DFT results

* Y2HfZrN2O4 in C2: r²SCAN reciprocal of the direction-averaged inverse hole effective mass 1.060 m0